DFT results

CaAu₄Cd₂ intermetallic (I4/mmm), (1 0 0) slab, thickness t = 10.6 Å / HSE06 hybrid DFT (remark: doubtful: it includes the strain energy of another functional's geometry) / surface formation energy 0.98 J/m2
Ca2PtO4 (Pbam), (100) surface, 5.7 Å film / HSE06 hybrid DFT / surface formation energy 1.92 J/m2
calcium zinc phosphide CaZnP (C2/m), (0 0 1) slab, thickness t = 6.3 Å / r²SCAN-L (remark: doubtful: it includes the strain energy of another functional's geometry) / surface formation energy 0.56 J/m2
Hf₄CuZn intermetallic (P4/mcc), (1 0 1) slab, thickness t = 7.9 Å / BEEF-vdW (remark: doubtful: it includes the strain energy of another functional's geometry) / surface formation energy 1.80 J/m2
VAu (P21/m), (100) surface, 8.2 Å film / HSE06 hybrid DFT (remark: doubtful: it includes the strain energy of another functional's geometry) / surface formation energy 1.36 J/m2
InAl4N2P3 (R3m), (11-20) surface, 5.5 Å film / DFT-LDA (remark: doubtful: it includes the strain energy of another functional's geometry) / surface formation energy 1.01 J/m2
Zr4RuAlC2 (P-6m2), (11-20) surface, 8.1 Å film / GGA-PBEsol / surface formation energy 2.08 J/m2
TiNb3 (Fm-3m), (110) surface, 18.4 Å film / MACE-MPA-0 (machine-learned potential) / surface formation energy 1.89 J/m2
strontium calcium gallium germanide Sr₂CaGa₂Ge₂ (Immm), (0 1 0) slab, thickness t = 9.2 Å / GGA-PBEsol / surface formation energy 0.92 J/m2
NiCu5Al4 (Cm), (010) surface, 4.1 Å film / HSE06 hybrid DFT (remark: doubtful: it includes the strain energy of another functional's geometry) / surface formation energy 1.38 J/m2
RhCu₅ intermetallic (C2/m), (0 1 0) slab, thickness t = 3.6 Å / GAM (remark: doubtful: it includes the strain energy of another functional's geometry) / surface formation energy 1.56 J/m2
vanadium tantalum niobium carbide V₂TaNb₂C₅ (C2/m), (1 0 0) slab, thickness t = 13.3 Å / GGA-PBEsol / surface formation energy 3.35 J/m2
Ag₄CuIn intermetallic (Amm2), (0 1 0) slab, thickness t = 5.9 Å / r2SCAN meta-GGA / surface formation energy 0.81 J/m2
NiCuSb2 (P-3m1), (10-10) surface, 7.0 Å film / r2SCAN meta-GGA / surface formation energy 0.71 J/m2
MgZn₂SSe₂(1 0 0) (I4̄m2), thickness t = 4.0 Å / HSE03 (remark: doubtful: it includes the strain energy of another functional's geometry) / surface formation energy 0.33 J/m2
strontium palladium ruthenium germanide SrPdRuGe₂ (I4̄m2), (1 0 0) slab, thickness t = 8.4 Å / HSE06 hybrid DFT (remark: doubtful: it includes the strain energy of another functional's geometry) / surface formation energy 1.27 J/m2